Calculated properties

According to HSE06, a complex of a B antisite on the N site and a C dopant on a N site in h-BN (P6_3/mmc, hexagonal) (at the measured lattice, charge 0, spin 1/2, about C1 symmetry, nucleus: B with 2 N at 1.43 to 1.45 Å and 1 C at 1.54 Å, 2.56 Å from the atom with the most spin) (remark: in a test radical the isotropic part was over 25% off the all-electron value) has a smallest-magnitude principal value of the ¹¹B hyperfine tensor of 9.22 MHz, a ¹¹B principal hyperfine component A2 (intermediate in magnitude) of 10.2 MHz, a boron-11 HFC principal value (largest in magnitude) of 15.8 MHz and a core polarisation term of the ¹¹B isotropic HFCC of -1.79 MHz.